[perturbation theory for the Raman spectrum (r2SCAN, on vdW-DF-cx's modes)] TaNbS2Cl2 (P3m1): scattering efficiency of the strongest Raman line above 50 cm⁻¹ = 4581.7 10⁻⁹ per cm and steradian, scattering efficiency of all the Raman lines above 50 cm⁻¹, longitudinal ones aside = 12924.3 10⁻⁹ per cm and steradian, share of the strongest Raman line in the spectrum's area = 35 %